We ran r2SCAN on Y<sub>2</sub>ScTiGe<sub>2</sub> [Cmcm, orthorhombic] and found that its largest local moment is 1.26 μB, its magnetisation μ<sub>0M</sub> is 0.26 T, its absolute value of the spin polarization at E<sub>F</sub> is 48 % and its energy change from FM to the most stable non-FM ordering is 76 meV per magnetic atom.
We ran r2SCAN on the (101) surface of Mo4CrGe3 [I4/mcm] and found that its work function Φ is 4.43 eV.
When Si<sub>39</sub>C<sub>41</sub> [Cm, monoclinic] is calculated with HSE06, the atomic volume is 10.2 Å³/atom.
When GeSeS [I4<sub>1</sub>/acd, tetragonal] is calculated with r2SCAN+rVV10, the volumetric mass density is 3.94 g/cc, the energy relative to competing phases is 4 meV per atom and the cohesive energy (E<sub>coh</sub>) is 3.63 eV atom⁻¹. When GeSeS (β) is measured, the density is 3.6 g/cm³ (after shock compression).
When Ti<sub>2</sub>Ta<sub>2</sub>O<sub>9</sub> [Cmmm, orthorhombic] is calculated with r2SCAN+U, the volumetric mass density is 6.04 g/cc and the energy relative to competing phases is 16 meV per atom.
We ran r2SCAN on Y<sub>2</sub>HfGeN<sub>2</sub> [P6<sub>3</sub>/mmc, hexagonal] and found that its shear modulus μ is 92 GPa and its Young modulus is 229 GPa.
We ran r2SCAN on a (211) slab of ThAl<sub>3</sub> [Pm-3m, cubic] and found that its surface energy σ is 0.81 J/m^2.
We ran r2SCAN on a (110) slab of Y<sub>2</sub>ThSiON<sub>4</sub> [Fmm2, orthorhombic] and found that its surface energy σ is 1.73 J/m^2.
We ran r2SCAN+rVV10 on Ba<sub>2</sub>AlSbTe<sub>2</sub> [Pnma, orthorhombic] and found that its net spin moment is 0.00 Bohr magnetons per atom.
We ran r2SCAN+rVV10 on TlGd4Al3Nb2O16 [P21/c] and found that its calculated bandgap is 3.01 eV.
When He in an interstitial position (He<sub>i</sub>) in K<sub>2</sub>HfO<sub>3</sub> [Cmcm, orthorhombic] is calculated with r2SCAN, the change in total cell magnetisation on addition of one helium atom is 0.00 μB.
When BaNi2Ge2 [I4/mmm] is calculated with r2SCAN+rVV10, the enthalpy of formation is -0.50 eV atom⁻¹.
When CdAl<sub>16</sub>Sn<sub>7</sub>O<sub>32</sub> [Pm, monoclinic] is calculated with r2SCANh, the calculated bandgap is 3.58 eV.
When La<sub>4</sub>Pd<sub>2</sub>ThTe<sub>8</sub> [C2, monoclinic] is calculated with HSE06, the calculated bandgap is 1.04 eV.
When ordered CsIn<sub>0.5</sub>Ga<sub>0.5</sub>Te<sub>0.5</sub>S<sub>1.5</sub> [C2/c, monoclinic] is calculated with r2SCAN+rVV10, the enthalpy of formation is -1.16 eV atom⁻¹.
When CuV<sub>3</sub>O<sub>9</sub> [C2/c, monoclinic] is calculated with r2SCAN, the enthalpy of formation is -2.07 eV atom⁻¹.
When KNaAgSbS4 [I-4] is calculated with r2SCAN+rVV10, the volumetric mass density is 3.40 g/cc, the energy relative to competing phases is 10 meV per atom and the cohesive energy (E<sub>coh</sub>) is 3.28 eV atom⁻¹.
We ran r2SCAN on Li<sub>4</sub>NiHfO<sub>6</sub> [C2, monoclinic] and found that its volumetric mass density is 5.70 g/cc, its energy relative to competing phases is 59 meV per atom and its cohesive energy (E<sub>coh</sub>) is 5.14 eV atom⁻¹.
We ran r2SCAN on BiSi4N7 [F-43m] and found that its volumetric mass density is 4.86 g/cc, its cohesive energy (E<sub>coh</sub>) is 5.04 eV atom⁻¹ and its density of states at the Fermi level is 0.188 per eV per atom.
We ran r2SCAN on NaSr2Ti3ON5 [P4/nmm] and found that its atomic volume is 14.1 Å³/atom.
We ran r2SCAN on MgPd<sub>2</sub>Pb [I4/mmm, tetragonal] and found that its volumetric mass density is 10.38 g/cc, its energy relative to competing phases is 45 meV per atom, its cohesive energy (E<sub>coh</sub>) is 3.64 eV atom⁻¹ and its density of states at the Fermi level is 0.34 per eV per atom.
We ran r2SCAN on the (010) surface of monoclinic Al2Zn4AgLiO8 [Pc, No. 7] and found that its surface energy σ is 0.83 J/m^2.
When a (041) slab of CuI (copper(I) iodide) [Cmcm, orthorhombic] is calculated with r2SCAN+rVV10, the surface energy σ is 0.15 J/m^2.
When Ta<sub>4</sub>WC<sub>4</sub> [I4/m, tetragonal] is calculated with r2SCAN, the atomic volume is 11.8 Å³/atom.
We ran a search for surface states (r2SCAN+rVV10) on BaMgSbF [P4/nmm] and found that its calculated combined extension of occupied and unoccupied surface states into the gap is 0.26 eV, its calculated extent of occupied surface states into the band gap is 0.26 eV and its calculated extent of unoccupied surface states into the band gap is 0.00 eV.
When Ti<sub>2</sub>SnO<sub>6</sub> [P4<sub>2</sub>/mnm, tetragonal] is calculated with r2SCAN, the atomic volume is 11.0 Å³/atom.
We ran r2SCAN+rVV10 on Bi<sub>4</sub>MgS<sub>7</sub> [Cm, monoclinic] and found that its calculated bandgap is 1.48 eV.
We ran r2SCAN on ordered Mg<sub>0.9375</sub>Zn<sub>0.0625</sub>S [I-43m, cubic] and found that its E<sub>ST</sub> (hole) is 0.12 eV and its position of the hole polaron level relative to the valence band edge is 0.81 eV.
When Ti<sub>2</sub>MoReRh<sub>2</sub>C<sub>3</sub> [P6<sub>3</sub>mc, hexagonal] is calculated with r2SCAN, the atomic volume is 11.6 Å³/atom.
When B2 osmium monosilicide is calculated with r2SCAN, the shear modulus μ is 142 GPa and the Young modulus is 371 GPa.
When AsS<sub>7</sub> [P1, triclinic] is calculated with r2SCAN+rVV10, the volumetric mass density is 2.34 g/cc, the energy relative to competing phases is 34 meV per atom and the cohesive energy (E<sub>coh</sub>) is 3.09 eV atom⁻¹.
We ran r2SCAN on Ti<sub>2</sub>FeCo<sub>3</sub>Ge<sub>2</sub> [Pn-3m, cubic] and found that its shear modulus μ is 103 GPa and its Young modulus is 262 GPa.